compound & space group & system & method & G0W0 avg. electron mass m* [m_e] \\
\hline
AgZn2GaS4 & I-42m & start: r²SCAN, carriers: electrons & G0W0 from r²SCAN, with spin-orbit coupling where it matters, averaged at 300 K & 0.19 \\